Calculated properties

## a-SiO₂ with a surface OH coverage of 4.1 per nm², reaction [C4H7O2]* + Hf(NMe2)4 → NMe2* + [C4H7O2]Hf(NMe2)3 (Hf(NMe2)4 = tetrakis(dimethylamido)hafnium) at a full inhibitor layer of butanoic acid (bound by nPrCOOH + OH* → C4H7O2* + H2O; 3.4 per nm²), in-plane cell area 1.45 nm², pressure of the gas 10 Pa
transition-state theory on ωB97M-V//r2SCAN+rVV10 results
remark: not checked against measurements; an unconfirmed saddle; one patch of a glass that a learned potential made; the separated products may be too high; the slab has a lower form; with estimated vibrations
log10 of the net rate per site in s⁻¹, ignoring competing reactions (150 °C): -11.1
log10 of the net rate per site in s⁻¹, ignoring competing reactions (250 °C): -10.0
log10 of the net rate per site in s⁻¹, ignoring competing reactions (350 °C): -9.2

## amorphous Si3N4 with 4.3 NH2 and 4.3 NH per nm², reaction toluidine → C7H8N* + H* (by N-H scission, opening one of the surface's Si-N bonds; toluidine = p-toluidine), 1.16 nm² cell, gas at 10 Pa
transition-state theory on optB88-vdW//r2SCAN+rVV10 results
remark: r2SCAN+rVV10 missed its lab check on sticking probabilities; its edge-sharing tetrahedra may be unusually reactive; one patch of a glass that a learned potential made; the slab has a lower form
log10 of the net rate per site in s⁻¹, ignoring competing reactions (150 °C): -9.4
log10 of the net rate per site in s⁻¹, ignoring competing reactions (250 °C): -8.0
log10 of the net rate per site in s⁻¹, ignoring competing reactions (350 °C): -7.0
log10 of the net rate per site in s⁻¹, ignoring competing reactions (450 °C): -6.4

## pristine Ru(0001), reaction Ru(dmbd)(CO)3 → C9H9O3Ru* + H* (by C-H scission; Ru(dmbd)(CO)3 = tricarbonyl(2,3-dimethylbutadiene)ruthenium) at a full inhibitor layer of butanal (bound by butanal → C4H7O* + ½ H2; 3.8 per nm²), less one molecule per cell,, in-plane cell area 1.57 nm², pressure of the gas 10 Pa
transition-state theory on r2SCAN+rVV10 results
remark: not checked against measurements; assumes that the H is carried off; with estimated vibrations
log10 of the net rate per site in s⁻¹, ignoring competing reactions (150 °C): -2.7
log10 of the net rate per site in s⁻¹, ignoring competing reactions (250 °C): -2.7
log10 of the net rate per site in s⁻¹, ignoring competing reactions (350 °C): -2.7